First-principles data

When the reaction Al(iPr-amd)Cl2* → AlCl2* + iPr-amd* on Al-terminated θ-CuAl2(001) (iPr-amd: N,N'-diisopropylacetamidinate) is calculated with rev-vdW-DF2, the Al-N distance in the transition state (breaking bond) is 2.85 Å, the magnitude of the transition state's imaginary frequency (rigid slab) is 94 cm-1, the net Bader charge on the adsorbate in the transition state is -1.66 e and the zero-point correction to the forward barrier is 0.02 eV. We ran rev-vdW-DF2 on the elementary step CpAl(N(CH3)2)2* → CpAl(N(CH3)2)* + N(CH3)2* over NiAl(110) with mixed Al/Ni termination and found that its Al-N distance in the transition state (breaking bond) is 3.30 Å, its magnitude of the transition state's imaginary frequency (rigid slab) is 61 cm-1, its net Bader charge on the adsorbate in the transition state is -0.43 e and its zero-point correction to the forward barrier is -0.05 eV.